LDA gives V6O (P-31m, #162) (remark: doubtful: it includes the strain energy of another functional's geometry) a formation energy of -0.6 eV/atom.
PBEsol predicts that Zr6O2N (P-31m) has a calculated band gap of 0.0 eV.
r2SCAN gives Sc4GeSe3 (Pmmm) a density of 4.915 g/cm³ and a mean distance to the nearest neighbour of 2.710 Å.
LDA predicts that AlN (Fm-3m, #225) has a hole mass (harmonic mean over directions) of 0.602 m_e.
HSE06 predicts that Ba3Ti2O7 (Imm2, #44) has a calculated smallest direct gap of 3.727 eV.
r²SCAN+D3(BJ) predicts that C16H10ZnN4S4 (C2) (+1% biaxial strain in the (010) plane) has a lattice constant a of 22.77 Å, a lattice constant b of 4.913 Å, a lattice constant c of 8.010 Å, a density of 1.778 g/cm³, a mean distance to the nearest neighbour of 1.254 Å and a shortest distance from H to its first shell of neighbours of 1.082 Å.
r2SCAN gives Pd2PtCd2O8 (C2/m, #12) a volume of 13 Å³/atom.
r2SCAN gives Hf9Co11 (I4/m) a volume of 15 Å³/atom.
PET-OMAD-S (machine-learned potential) gives Ag12CuIn3 (P4/mmm, #123) an elastic constant C44 of 39.96 GPa, a Poisson's ratio (Hill average) of 0.379, a longitudinal speed of sound in a polycrystal of 3.650 km/s, a transverse speed of sound in a polycrystal of 1.612 km/s and an elastic Debye temperature of 210.2 K.
PBEsol gives BaH4O2Br2 (C2/m) (on the lattice of SrH4O2Br2) a mean distance to the nearest neighbour of 1.422 Å and a mean distance from the Ba site to its 2 nearest neighbours of 2.552 Å.
MACE-MPA-0 (machine-learned potential) predicts that RhPt8 (I4/mmm, #139) (uniaxial strain ∥ [001]: -0.75%) has a volume of 16 Å³/atom.
LDA gives PdMn (P4/mmm, #123) a density of states within about 0.4 eV of the Fermi level of 0.794 states/eV per atom and a largest spin moment on one atom of 3.236 μB. As measured, PdMn (CuAuI type, P4/mmm) has an ordered moment of 4.4 μB (for Mn, 298 K, neutron diffraction).
rev-vdW-DF2 gives NbTe3 (P21/m, #11) a volume of 27 Å³/atom.
HSE06 gives ordered Al0.625Ga0.375As0.75Sb0.25 (Cm, #8) a calculated smallest direct gap of 1.075 eV.
PET-OMAD-S (machine-learned potential) gives Ge7Si (Cm) (+0.75% uniaxial strain along [100]) a volume of 22 Å³/atom.
LDA gives Sr2FeO4 (I4/mmm) (spins up-up-down-down) (remark: doubtful) an energy relative to the parallel start of 142.6 meV per Fe atom.
SOGGA predicts that Mn2FeAl3 (P4/mmm, #123) ((001) plane strained biaxially by -2%) has a density of states within about 0.4 eV of the Fermi level of 0.869 states/eV per atom and a largest spin moment on one atom of 2.050 μB.
HISS+SOC gives Ti2GaC (R3m, #160) (uniaxial strain ∥ [1-100]: +1%) a density of states within about 0.2 eV of the Fermi level of 0.212 states/eV per atom and a mean Fermi velocity of 6.279 10⁵ m/s.
GLLB-SC predicts that WOBr4 (I4, #79) ((001) plane strained biaxially by -2.25%) has an electron effective mass of 1.10 m_e.
PBEsol predicts that Rb2MoF6 (P-3m1) has a formation energy of -2.7 eV/atom.
vdW-DF-cx predicts that CuSnGeO5 (C2/c) (remark: doubtful: the gap is so narrow that the bands may be inverted) has an electron effective mass of 1.34 m_e.
r²SCAN+SOC predicts that Ca3MgZn3 (Imm2, #44) has a density of states within about 0.2 eV of the Fermi level of 0.661 states/eV per atom.
EAM (force field) predicts that TaW2Al6 (C222, #21) has a volume of 17 Å³/atom.
SevenNet-l3i5 (machine-learned potential) predicts that Hf3Co2Cu2 (I4/mmm, #139) (P = 3 GPa) has a volume of 15 Å³/atom.
HSE06 gives Fe5Sn (P4/mmm, #123) (remark: without LO-TO splitting) a highest zone-center phonon of 254 cm-1.
r²SCAN+rVV10 predicts that Ba2HgMoO6 (Fm-3m, #225) (remark: doubtful) has a hole mass (harmonic mean over directions) of 0.558 m_e.
r2SCAN gives RaAg2SiS4 (I222, #23) (with the lattice vectors of RaAg2SiSe4) an electron effective mass of 0.30 m_e.
PET-MAD-S 1.6 (machine-learned potential) gives NbAuGa (P-6m2) a shear modulus (Hill average) of 57.78 GPa, a Young's modulus (Hill average) of 155.7 GPa, an elastic constant C11 of 251.4 GPa, an elastic constant C12 of 165.4 GPa, an elastic constant C13 of 120.8 GPa and an elastic constant C33 of 224.5 GPa.
PBEsol gives Nb5Ir (Cmmm, #65) (P = 4 GPa) a volume of 16 Å³/atom.
HSE06 predicts that HfNi2Zn (P4/mmm, #123) has an elastic Debye temperature of 315.9 K.
PBEsol+D3 gives CaMgSb (I4/mmm) (-3% uniaxial strain along [001]) a density of states within about 0.2 eV of the Fermi level of 0.261 states/eV per atom.
PBEsol+DMFT gives Hf3NiO (Cmcm) (on the lattice of Hf3NiN) a largest lasting moment of a d shell in the paramagnet of 0.046 μB, a largest instantaneous moment of a d shell of 1.066 μB and a mass enhancement of the quasiparticles of 1.052.